[r²SCAN] CrAlGd₃S₇ (space group P1, triclinic): average QTAIM charge of Gd = 1.96 e, average QTAIM charge of Al = 2.36 e, average QTAIM charge of Cr = 1.19 e, average QTAIM charge of S = -1.34 e
[r²SCAN] Y₆O₅F₈ (space group P2₁/c, monoclinic): average QTAIM charge of Y = 2.31 e, average QTAIM charge of O = -1.43 e, average QTAIM charge of F = -0.84 e
[r²SCAN] La2GeSi (space group C2/m): average QTAIM charge of La = 1.25 e, average QTAIM charge of Ge = -1.28 e, average QTAIM charge of Si = -1.21 e
[r2SCAN+rVV10] KCaI2Br (space group P21/m): average QTAIM charge of K = 0.85 e, average QTAIM charge of Ca = 1.53 e, average QTAIM charge of I = -0.79 e, average QTAIM charge of Br = -0.81 e
[r²SCAN] Zn₄La₃Sr (space group P4/mmm, tetragonal): average QTAIM charge of Sr = 1.23 e, average QTAIM charge of La = 1.14 e, average QTAIM charge of Zn = -1.16 e
[r²SCAN] ScMoAl2 (space group Immm): average QTAIM charge of Sc = 1.36 e, average QTAIM charge of Mo = -1.29 e, average QTAIM charge of Al = -0.04 e
[r²SCAN] BaGeF₆ (barium fluorogermanate) (space group R3̄m, rhombohedral): average QTAIM charge of Ba = 1.79 e, average QTAIM charge of Ge = 2.80 e, average QTAIM charge of F = -0.77 e
[r²SCAN] AlGa₂PdLa (space group I4̄m2, tetragonal): average QTAIM charge of La = 1.49 e, average QTAIM charge of Pd = -0.98 e, average QTAIM charge of Ga = -0.87 e, average QTAIM charge of Al = 1.24 e